Simulation summary

Formula & Space group & System & Theory & Remark & Isotropic ²⁹Si hyperfine coupling a [MHz] & Axial ²⁹Si hyperfine coupling b (A∥ = a + 2b) [MHz] \\
\hline
diamond cubic elemental silicon & - & Ca_i defect, charge +1, spin 1/2, about C3v symmetry, nucleus: Si with 4 Si at 2.34 to 2.49 Å and 1 Ca at 2.81 Å, 2.81 Å from the atom with the most spin, mean of 3 alike & DD-PBE0 on HSE06 geometries & probably depends on the cell's size; the isotropic part lacks core polarization & 2.90 & -1.06 \\
4H-SiC & P63mc & Fe on Si's site, 4H polytype, charge +2, spin 1, on the hexagonal site of Si, about C3v symmetry, nucleus: Si with 4 C at 1.87 to 1.92 Å, 3.11 Å from the atom with the most spin, mean of 9 alike & DD-PBE0 on HSE06 geometries & may be spin-contaminated; the isotropic part lacks core polarization & -11.6 & -1.35 \\
β-trisilicon tetranitride & - & C_Si defect, charge -1, spin 1/2, about C1 symmetry, nucleus: Si with 4 N at 1.72 to 1.79 Å, 3.0 Å from the atom with the most spin & DD-PBE0 on HSE06 geometries & this charge is never the stable one; the isotropic part lacks core polarization & -65.3 & -3.94 \\